DFT results

Q: What does HSE06-D3(BJ)//r²SCAN+rVV10 give for the etch step (*Ge)2(*GeH)Si(OH) + H2O(g) + H2O(g) → (*Ge)2Si(OH)2 + *GeH2 + H2O(g) (H2O breaking the Si-Ge dimer bond, with a second H2O as the proton's relay) on hydrogen-passivated Si₀.₅Ge₀.₅(100)-2×1 surface with a single H bonded to every dimer atom (fourfold-coordinated Si, initially 1.66 Å from O and 2.39/2.39/2.46 Å from its Ge neighbors, 2.46 Å bond dissociates, 1.22 nm² simulation cell) (remark: r2SCAN+rVV10 missed its lab check on barriers; one random arrangement of the alloy)?
A: The activation energy from the adsorbed state is 1.05 eV, the transition state energy E_TS referenced to the free reactants is 0.19 eV and the reverse barrier height measured from the adsorbed product state is 1.27 eV.

Q: What does HSE06-D3(BJ)//r²SCAN+rVV10 give for the etch step (*O)2SiF2 + CH3F(g) → (*O)SiF3 + *OCH3 (CH3F breaking the Si-O back bond) on a-SiO₂ with 4.1 F atoms/nm² (Si site with initial bond lengths Si-F 1.56, 1.58 Å and Si-O 1.60, 1.61 Å, breaking the 1.61 Å bond, 1.45 nm² cell) (remark: r2SCAN+rVV10 missed its lab check on barriers; one patch of a glass that a learned potential made; one site of one small amorphous model; the surface is metastable, as it has a lower form)?
A: The activation energy from the adsorbed state is 2.62 eV, the transition state energy E_TS referenced to the free reactants is 2.33 eV, the E_a,rev is 2.58 eV and the overall barrier height (largest energy of any state relative to any preceding state) is 2.62 eV.

Q: What does ωB97M-V//r²SCAN+rVV10 give for the ligand transfer F* + Hhfac → hfac* + HF, which hands hfac to a top Zn atom (originally bonded to 4 F and 1 O) on fluorinated wz-ZnO(101̄0), 11.9 F nm⁻² (surface unit cell of 1.34 nm²) (remark: r2SCAN+rVV10 missed its lab check on barriers; a lower path may exist; the saddle may be that of another motion; the surface is metastable, as it has a lower form; this method's largest rise lies between other states)?
A: The activation energy from the adsorbed state is 0.39 eV, the apparent activation barrier relative to the separated reactants is -0.54 eV, the E_a,rev (from the adsorbed products) is 0.12 eV and the overall activation barrier including product desorption (maximum energy increase from any state to a subsequent one) is 0.55 eV.

Q: What does HSE06-D3(BJ)//r²SCAN+rVV10 with a ωB97M-V cluster correction give for the reaction Ga(CH3)3(g) + H* → Ga(CH3)2* + CH4(g) (exchange with a surface group; the two bonds swap partners) at a surface Si atom on H-terminated Si(001)-(2×1) (2.36 nm² surface cell) (remark: not checked against measurements)?
A: The activation energy from the adsorbed state is 1.36 eV, the transition state energy E_TS referenced to the non-interacting reactants is 0.87 eV, the E_a,rev (from adsorbed products) is 1.97 eV and the overall E_a (max. rise from any state to a later state, incl. desorption) is 1.36 eV.

Task: estimate the ωB97M-V//r²SCAN+rVV10 result for the reaction Ru(PhEt)(Et-chd) → Ru(PhEt)* + Et-chd (Ru(PhEt)(Et-chd) = (1-ethyl-1,4-cyclohexadiene)(ethylbenzene)ruthenium) on hydroxylated monoclinic ZrO₂ (1̄11) surface with a bridging OH density of 4.5 nm⁻² (1.33 nm² surface unit cell) (remark: r2SCAN+rVV10 missed its lab check on barriers; a lower path may exist; a structure isn't fully relaxed).
Answer: activation barrier from the adsorbed state 2.01 eV and ΔE_TS (vs. separated reactants) 0.78 eV

Task: estimate the rev-vdW-DF2//r²SCAN+rVV10 result for the reaction acetone → C3H5O* + H* (by C-H scission, on the surface's metal atoms) on clean (100)-oriented TiN surface (1.16 nm² surface unit cell) (remark: r2SCAN+rVV10 missed its lab check on barriers).
Answer: activation barrier from the adsorbed state 1.00 eV and ΔE_TS (vs. separated reactants) 0.04 eV

Q: What does r²SCAN+rVV10 give for the reaction CH3(g) + H* → CH4(g) (abstraction by a radical) at a surface C atom on H-covered diamond(001)-2×1 (1.01 nm² cell) (remark: this method missed its lab check on barriers)?
A: The activation energy from the adsorbed state is 0.43 eV, the relative energy of the transition state (zero = separated reactants) is 0.31 eV, the activation energy of the reverse reaction starting from the adsorbed products is 0.56 eV and the effective energy barrier including the desorption step (largest climb from any state to any later state) is 0.43 eV.

Task: estimate the ωB97M-V//r²SCAN+rVV10 result for the reaction Mg(C5H5)2(g) + H* → MgC5H5* + C5H6(g) (exchange with a surface group; the molecule's C atom bonds to the surface group's H atom, and the rest of the molecule stays on the surface) at a surface P atom on H-covered In0.5Ga0.5P(001)-2×2 (one H on each dimer, 1.28 nm² cell) (remark: not checked against measurements; one random arrangement of the alloy).
Answer: activation energy from the adsorbed state 1.08 eV, relative energy of the transition state (zero = separated reactants) 0.05 eV, activation energy of the reverse reaction starting from the adsorbed products 0.36 eV and effective energy barrier including the desorption step (largest climb from any state to any later state) 1.14 eV

Q: What does ωB97M-V//r²SCAN+rVV10 give for the reaction SiHCl3(g) → SiHCl2* + Cl* (dissociative adsorption; SiHCl2 goes to the Ge atom and Cl to the Si atom) at the two atoms of one dimer (bare Si and bare Ge) on otherwise H-covered Si0.75Ge0.25(001)-2×1, strained to the lattice of Si (−1.0%) (2.36 nm² cell) (remark: r2SCAN+rVV10 missed its lab check on barriers; one random arrangement of the alloy)?
A: The activation energy from the adsorbed state is 0.29 eV, the relative energy of the transition state (zero = separated reactants) is -0.22 eV, the E_a,rev is 2.10 eV and the energetic span δE, max(E_j − E_i) with state j after state i is 0.29 eV.

Q: What does r²SCAN+rVV10 give for the reaction O-Ti(NMe2)3* + H2O → O-Ti(NMe2)2(OH)* + HNMe2 (co-reactant's ligand exchange; following O-H* + Ti(NMe2)4 → O-Ti(NMe2)3* + HNMe2; the grafted Ti is bonded to one O of the surface) on hydroxylated anatase TiO2(001), with 4.7 terminal OH per nm² (1.28 nm² cell) (remark: this method missed its lab check on barriers; a barrierless path may exist; a higher saddle may lie on the way; a lower path may exist)?
A: The activation energy from the adsorbed state is 0.77 eV, the relative energy of the transition state (zero = separated reactants) is 0.07 eV and the activation energy of the reverse reaction starting from the adsorbed products is 0.93 eV.

Task: estimate the rev-vdW-DF2//r²SCAN+rVV10 result for the reaction AsH2C(CH3)3(g) → AsHC(CH3)3* + H* (dissociative adsorption) at two bonded surface atoms (bare Ge and bare Ge) on H-terminated Ge(110) except at the reaction site (surface cell area 1.36 nm²) (remark: r2SCAN+rVV10 missed its lab check on barriers).
Answer: activation energy from the adsorbed state 0.73 eV, relative energy of the transition state (zero = separated reactants) -0.12 eV and E_a,rev 1.12 eV

Task: estimate the HSE06-D3(BJ)//r²SCAN+rVV10 result for the reaction Mg(C5H5)2(g) + H* → MgC5H5* + C5H6(g) (exchange with a surface group; the molecule's C atom bonds to the surface group's H atom, and the rest of the molecule stays on the surface) at a surface P atom on GaP(001)-2×2:H (one hydrogen atom per dimer, 1.18 nm² surface cell) (remark: not checked against measurements).
Answer: activation energy from the adsorbed state 1.11 eV, relative energy of the transition state (zero = separated reactants) 0.15 eV, activation energy of the reverse reaction starting from the adsorbed products 0.75 eV and effective energy barrier including the desorption step (largest climb from any state to any later state) 1.11 eV

Task: estimate the HSE06-D3(BJ)//r²SCAN+rVV10 result for the reaction C4H12NOSi* + H* → C4H13NOSi at a full inhibitor layer of bis(dimethylamino)dimethylsilane (bound by SiMe2(NMe2)2 + H* → SiC4H12N* + C2H7N; 1.4 per nm²) on Cu₂O(100) surface bearing 5.6 bridging OH groups per nm², representing the native oxide of copper (1.43 nm² surface unit cell) (remark: r2SCAN+rVV10 missed its lab check on layers' densities and losses; a higher saddle may lie on the way; the saddle may be that of another motion).
Answer: energy barrier 2.63 eV

Task: estimate the RPBE//r²SCAN+rVV10 result for the ligand transfer F* + BCl3 → Cl* + BFCl2, which hands Cl to a top Al atom (originally bonded to 3 O and 3 F; already with 2 Cl in place of as many F) on fluorinated α-Al₂O₃(0001), θ(F) = 15.3 nm⁻² (surface unit cell of 1.37 nm²) (remark: r2SCAN+rVV10 missed its lab check on barriers; a lower path may exist; a surface atom is also pulled from its site; this method's largest rise lies between other states).
Answer: activation energy from the adsorbed state 0.41 eV, apparent activation barrier relative to the separated reactants 0.61 eV, E_a,rev (from the adsorbed products) 0.57 eV and overall activation barrier including product desorption (maximum energy increase from any state to a subsequent one) 1.60 eV

Q: What does ωB97M-V//r²SCAN+rVV10 give for the reaction Ru(tmm)(CO)3 → RuC7H6O3(NH2)* (in which the surface's Si-N bond parts, with what it took from the surface in brackets; Ru(tmm)(CO)3 = tricarbonyl(trimethylenemethane)ruthenium) on a-Si₃N₄ with 4.3 NH₂/nm² and 4.3 NH/nm² (1.16 nm² surface unit cell) (remark: r2SCAN+rVV10 missed its lab check on barriers; its edge-sharing tetrahedra may be unusually reactive; one patch of a glass that a learned potential made; the slab has a lower form)?
A: The activation barrier from the adsorbed state is 1.72 eV and the ΔE_TS (vs. separated reactants) is 1.00 eV.

Q: What does r²SCAN+rVV10 give for the etch step CF3I(g) → CF3 (on 1 Hf and 1 O) + I (on 2 Hf) (CF3I breaking its C-I bond) on m-HfO₂(1̄11), clean surface (surface unit cell of 1.31 nm²) (remark: not checked against measurements)?
A: The activation energy from the adsorbed state is 1.88 eV, the apparent activation barrier relative to the separated reactants is 1.13 eV, the reverse reaction barrier is 4.17 eV and the highest overall barrier between any state and a later state on the energy profile is 1.88 eV.